First-principles data

We ran PBEsol on tetragonal intermetallic PtRhCu6 (P4/mmm, #123) and found that its E_f is -0.03 eV atom⁻¹.
We ran vdW-DF-C09 on rhombohedral NaIF6 (R-3, #148) and found that its E_f is -2.16 eV atom⁻¹.
When tetragonal intermetallic VPt3Zn2 (P4/mmm, #123) is calculated with AM05, the E_f is -0.57 eV atom⁻¹.
We ran PBEsol on hexagonal magnesium oxide (P63/m, #176) and found that its E_f is -2.56 eV atom⁻¹. As measured, MgO (periclase) has a formation enthalpy of -143.81 kcal/mol, or -3.1181 eV/atom (single crystal, 298.15 K, macrocrystal).
When Mg2Ga (P4/nmm) is calculated with PBEsol, the E_f is -0.10 eV atom⁻¹. In experiments on Mg2Ga (P-62c), the formation enthalpy is -27.2 kJ/mol (derived from measured fusion and liquid mixing enthalpies, fusion and mixing calorimetry).
We ran HSE06 on tetragonal barium strontium indium oxide (BaSr2InO) (P4/mmm, #123) and found that its E_f is -1.28 eV atom⁻¹.
We ran r2SCAN+D4 on rhombohedral sodium lithium gold carbide (Na2LiAu3C6) (R32, #155) (remark: doubtful: it includes the strain energy of another functional's geometry) and found that its E_f is 0.20 eV atom⁻¹.
We ran MACE-MPA-0 (machine-learned potential) on orthorhombic Ca4Co2NiPtN4 (Fmmm, #69) and found that its E_f is -0.68 eV atom⁻¹.
When trigonal Hg6S5Se (P31m, #157) is calculated with PBEsol, the E_f is -0.20 eV atom⁻¹.
We ran PET-OMat-S (machine-learned potential) on rhombohedral SrGeS2 (R-3m, #166) and found that its E_f is -1.11 eV atom⁻¹.
When orthorhombic intermetallic La2PdIrGa4 (Amm2, #38) is calculated with BEEF-vdW (remark: doubtful: it relaxed to a cell whose proportions differ from the given one's by over 8%), the E_f is -0.72 eV atom⁻¹.
We ran PBEsol on tetragonal GaAl4N2P3 (I-4m2, #119) and found that its E_f is -0.66 eV atom⁻¹.
We ran MS1 on monoclinic Cd4Br5Cl3 (Pm, #6) (remark: doubtful: it includes the strain energy of another functional's geometry) and found that its E_f is -0.99 eV atom⁻¹.
We ran PBEsol on monoclinic Ba2SrPbTe3S (Pm, #6) and found that its E_f is -1.47 eV atom⁻¹.
We ran r2SCAN on SrCd2Bi2 (P-3m1) and found that its E_f is -0.50 eV atom⁻¹.
When rhombohedral HgMg4SSe4 (R3m, #160) is calculated with HSE06, the E_f is -1.21 eV atom⁻¹.
We ran PET-MAD-S 1.6 (machine-learned potential) on rhombohedral cesium gold hydride (Cs2AuH) (R-3m, #166) and found that its E_f is -0.25 eV atom⁻¹.
When tetragonal zirconium tantalum germanide (ZrTa3Ge2) (I4mm, #107) is calculated with r2SCAN+SOC (remark: doubtful: it includes the strain energy of another functional's geometry), the E_f is -0.50 eV atom⁻¹.
When tetragonal Cs2GeCl5Br (I4mm, #107) is calculated with PET-OMat-S+D3(BJ) (machine-learned potential), the E_f is -1.68 eV atom⁻¹.
When tetragonal lanthanum ruthenium cobalt boride (LaRuCoB2) (I-4m2, #119) is calculated with LDA, the E_f is -0.47 eV atom⁻¹.
We ran r2SCAN on Mg3Au3Ge (R-3m) and found that its E_f is -0.32 eV atom⁻¹.
When orthorhombic titanium vanadium antimonide (TiV2Sb) (Ama2, #40) is calculated with PET-OMat-S (machine-learned potential), the E_f is -0.25 eV atom⁻¹.
When cubic NaBaBiWO6 (F-43m, #216) is calculated with vdW-DF2, the E_f is -2.37 eV atom⁻¹.
We ran HSE06 on rhombohedral scandium sulfide (Sc4S3) (R-3m, #166) (remark: doubtful: it includes the strain energy of another functional's geometry) and found that its E_f is -1.77 eV atom⁻¹.
When Mg2Cu3Zn3 (Amm2) is calculated with r2SCAN+SOC (remark: doubtful: it includes the strain energy of another functional's geometry), the E_f is -0.06 eV atom⁻¹.
When InGeSb (R-3m) is calculated with HSE06, the E_f is 0.01 eV atom⁻¹.
We ran r2SCAN on hexagonal BaMgOPo (P63mc, #186) and found that its E_f is -2.01 eV atom⁻¹.
When H2AlCl5 (P1) is calculated with r2SCAN+D3(BJ), the E_f is -1.19 eV atom⁻¹.
When orthorhombic intermetallic La2PdIrMg4 (Amm2, #38) is calculated with r2SCAN, the E_f is -0.52 eV atom⁻¹.
We ran r2SCAN on trigonal sodium strontium oxide (Na2SrO2) (P-3m1, #164) and found that its E_f is -2.03 eV atom⁻¹.
We ran HSE06 on trigonal lanthanum gallium silicide (LaGa2Si2) (P-3m1, #164) and found that its E_f is -0.40 eV atom⁻¹.
We ran r2SCAN on tetragonal copper indium aluminum telluride (CuIn4AlTe8) (P-42m, #111) and found that its E_f is -0.45 eV atom⁻¹.